Computed values

Ru-site Be in amorphous Ru37Ta37N26, arithmetic mean over sites
functional: PBEsol on r2SCAN geometries
remark: not checked against measurements; a learned potential made the glass; only 2 sites gave a value; sites were chosen for an easy hop of the host's atom
migration barrier into a neighboring Ru vacancy: 0.82 eV

rock salt AlN with Mg on 25% of the cation sites and Zr on 25% of the cation sites, stress-free, one quasi-random Al24Mg12Zr12N48 cell
functional: DFT (LDA)
remark: the same calculation in r2SCAN+rVV10 missed its lab check
relative energy with respect to the wurtzite phase: -161.5 meV per formula unit

Mn_4 on hydroxylated monoclinic HfO2(-111), terminal OH density 2.3 nm⁻², bridging OH density 2.3 nm⁻², not reacted with the substrate
functional: HSE06+D3(BJ)//r2SCAN+rVV10
remark: the same calculation in r2SCAN+rVV10 missed its lab check; rests on an intact structure that is metastable against reacting with the surface
energy of the heaped or upright form relative to the flat-lying form: 0.13 eV

amorphous mixed oxide of indium, gallium and zinc in the atomic proportions 1:4:1, Ga atom (bonded to 5 O at 1.89 to 2.08 Å), no defects, quench #6
functional: LAK on r2SCAN geometries
remark: such values missed their lab check; a learned potential made the glass; the sign means little, as η is near 1
⁷¹Ga quadrupole coupling constant (C_Q): 10.4 MHz

SiH2Cl2* → SiH2Cl* + Cl* on Co/Si-terminated CoSi(100) with 1.3 iPr-amd per nm², 1.56 nm² cell, iPr-amd: N,N'-diisopropylacetamidinate
functional: rev-vdW-DF2
remark: this method missed its lab check on clean surfaces' barriers; the barrier may be too high, as the path starts above the reactants' lowest state; the clean surface's value is doubtful; the clean surface's cell may differ in width
coverage-induced shift of the transition-state energy from its clean-surface value, both relative to the gas phase: 0.05 eV

reaction 2 NiCp(NO)(g) + 3/2 [AlCl3]2(g) + 15/2 H2(g) → Ni2Al3(s) + 2 CpH(g) + N2(g) + 9 HCl(g) + 2 H2O(g)
functional: optB88-vdW//rev-vdW-DF2
remark: this method missed its lab check, putting depositions too far uphill
electronic reaction energy ΔE_r: 3.80 eV
Gibbs free energy change at 200 °C for gaseous reactants and products each at 1 bar: 1.74 eV
Gibbs free energy change at 300 °C for gaseous reactants and products each at 1 bar: 1.23 eV
Gibbs free energy change at 400 °C for gaseous reactants and products each at 1 bar: 0.74 eV

third intermediate in the aqueous cleavage of the Si-O bond of SiF3-OSi(OSiH3)3 (a cluster model of SiO2) by water (helped by H3PO4), 3 further explicit waters, etchant at 1 mol/L, associative path; at this point: adduct
functional: ωB97M-V/SMD//B3LYP-D4
remark: a structure keeps a stray imaginary mode
WBI of the Si–O bond to the leaving group: 0.41
IAO charge on the central Si atom: 2.02 e
partial charge on the leaving oxygen from intrinsic atomic orbital analysis: -0.86 e

H-decorated O vacancy near the interface of amorphous SiO2 on amorphous InGaZnO4, depth in a-SiO2 = 1.5 Å, relative to interface 2
functional: TASK
remark: one site in one model; shallow levels aren't counted; the passivant doesn't stay bonded at the defect; includes a wider rearrangement of the stack
stable charge state at the a-InGaZnO4 VBM: 3 e
thermodynamically stable charge state for E_F at the a-InGaZnO4 CBM: 1 e